DFT results

Within PBEsol, the rock-salt NpS(001) surface (5.4 Å thin film) is found to have a mean distance to the nearest neighbour of 2.725 Å, a distance between the film's outermost nuclei of 3.130 Å and a shortest distance between two atoms of 2.725 Å.